gas-phase dissociative ionization e⁻ + TiCpCl → TiCp + Cl⁺ + 2 e⁻; ωB97M-V//ωB97X-D3(BJ) (remark: not checked against measurements; a ground state's spin is unsure); 0 K thermochemical limit for the reaction: 18.53 eV
ion-pair production in the gas phase (e + SiH2BrI → SiH2I⁺ + Br⁻ + e); ωB97M-V//ωB97X-D3(BJ) (remark: not checked against measurements); 0 K thermochemical limit for the reaction: 8.18 eV